{"compound": "amorphous InGaZnO4 of low density (4.75 g/cm³)", "system": "Zn atom (bonded to 4 O at 1.86 to 2.13 Å), defect-free, quenched sample 5", "method": "HSE06 on r2SCAN geometries", "remark": "such values missed their lab check; a learned potential made the glass", "⁶⁷Zn NQCC (C_Q) [MHz]": -41.8}